{"formula": "SrCuCo2F8", "sg": "No. 65", "case": "(010)-oriented surface, film thickness 3.6 Å", "xc": "DFT (PBEsol)", "theoretical band gap [eV]": 0.00}
{"formula": "WAlO4", "sg": "No. 12", "case": "Sn_{Al}, 1 of 8 replaced", "xc": "AM05", "remark": "doubtful: the cells may differ in a second way, such as a distortion that only some of them made, so their differences needn't come from the stated change", "theoretical max. energy gap near EF [eV]": 1.065, "theoretical energy separation between the highest filled and lowest empty states [eV]": 0.000}
{"formula": "magnesium germanium nitride", "sg": "No. 14", "case": "(010)-oriented surface, film thickness 9.8 Å", "xc": "DFT-LDA", "electron affinity χ [eV]": 3.56}
{"formula": "TiTa2WN4", "sg": "P3m1", "case": "(11-20) surface, 5.8 Å film", "xc": "DFT (r2SCAN)", "surface formation energy [J/m²]": 3.04}
{"formula": "Zr13Re2Te12", "sg": "No. 1", "case": "short dopant–dopant distance", "xc": "DFT (r2SCAN)", "minimum Re–Re separation [Å]": 2.457}
{"formula": "Cd2Zn3S2Se3", "sg": "Imm2", "xc": "hybrid DFT (HSE06)", "V/N [Å3/atom]": 24.0}
{"formula": "Zn2TaN3", "sg": "Cmc21", "case": "(100) surface, 4.9 Å film", "xc": "DFT (PBEsol)", "VBM depth below vacuum [eV]": 5.56}
{"formula": "In3Al2P3Sb2", "sg": "No. 8", "case": "(010)-oriented surface, film thickness 8.4 Å", "xc": "hybrid DFT (HSE06)", "VBM depth below vacuum [eV]": 5.56}